NiNb<sub>2</sub>O<sub>6</sub> in C2/m, No. 12 | PBEsol | calculated energy band gap: 0.6 eV; vs experiment: NiNb2O6 (columbite-type orthorhombic, Pbcn): band gap = 2.2 eV
Ca<sub>2</sub>Pd<sub>4</sub>SiGeSb<sub>2</sub> in Amm2, No. 38 | PBEsol | K<sub>0</sub>: 93 GPa